First-principles data

HSE06 ΔSCF on r2SCAN+rVV10 geometries predicts that a Cl atom (bonded to Hf; one of 3 alike) of intact adsorbed HfCl4 on amorphous HfO2 surface with F at an areal density of 6.7 atoms/nm² (coverage 0.84 × 10¹⁴ cm⁻²) (remark: its lab check passed, but had no case like this; one small patch, and a learned potential made the glass; the surface is metastable, as it has a lower form; a bond of the surface opens) has an EB(Cl 2p3/2) (adsorbate-free surface E_vac = 0, calibrated to one experimental line) of 204.11 eV.